Calculated properties

RbCl<sub>2</sub> (space group I4/mmm) (+1.5% biaxial strain parallel to (110)) was studied in AM05, where its cell volume per atom equals 36.6 Å³/atom.
Within r2SCAN+D3(BJ), HfSbTe4 (space group C2) is found to have a density of electronic states g(E) within roughly 0.4 eV on either side of the Fermi level of 0.453 states/eV per atom and an E<sub>rel</sub> (reference: C2/m ordering, 67% unlike pairs) of 3.655 meV/atom.
Rb<sub>2</sub>VF<sub>4</sub> (space group I4/mmm) (spiral order, spins rotating in 120° steps) was studied in DFT (PBEsol), where its largest local spin magnetic moment μ<sub>spin</sub> equals 2.623 μ_B and its energy relative to the ferromagnetically initialized solution equals -39.94 meV per V atom.
W<sub>2</sub>AlC (space group P6<sub>3</sub>/mmc) was studied in HSE06 hybrid DFT, where its cell volume per atom equals 13.1 Å³/atom.
Ti<sub>2</sub>Cu<sub>2</sub>Co<sub>2</sub>ZnAl (space group P-4m2) was studied in DFT (PBEsol), where its cell volume per atom equals 12.5 Å³/atom.
SnTe<sub>3</sub> (space group Pmmn) was studied in HSE06 hybrid DFT, where its density of electronic states g(E) within roughly 0.2 eV on either side of the Fermi level equals 0.474 states/eV per atom.
Within r2SCAN meta-GGA, Zr4Si2CN (space group P-3m1) (on the lattice of Ti4Si2CN) is found to have a C<sub>33</sub> of 608.2 GPa, a C<sub>44</sub> of 258.3 GPa, a VRH Poisson's ratio of 0.318, an aggregate compressional wave velocity V<sub>P</sub> of 8.967 km/s, an isotropic aggregate V<sub>S</sub> of 4.631 km/s and an elastic-constant Debye temperature T<sub>D</sub> of 664.2 K.
Pb<sub>3</sub>SiC<sub>6</sub> (space group R3m) was studied in BEEF-vdW, where its density of electronic states g(E) within roughly 0.2 eV on either side of the Fermi level equals 0.290 states/eV per atom.
Within PBEsol+DMFT, ε-FeSi (space group P213) is found to have a long-time d-shell moment in the paramagnet (maximum over sites) of 0.266 μ_B and a largest instantaneous d-shell magnetic moment of 1.611 μ_B.
Cd2Hg2STe3 (space group P3m1) (+0.5% biaxial strain in the (0001) plane) was studied in SevenNet-0 (machine-learned potential), where its cell volume per atom equals 34.4 Å³/atom.
La6UO12 (space group R-3) (+1% biaxial strain in the (0001) plane) was studied in r2SCAN meta-GGA (remark: without LO-TO splitting), where its top zone-centre optical mode equals 687 1/cm.
La3LuCo4Sn2 (space group Amm2) (at 1.5 GPa) was studied in BEEF-vdW, where its density of electronic states g(E) within roughly 0.2 eV on either side of the Fermi level equals 0.983 states/eV per atom, its spin polarization near E<sub>F</sub> equals -24.03 % and its largest local spin magnetic moment μ<sub>spin</sub> equals 0.746 μ_B.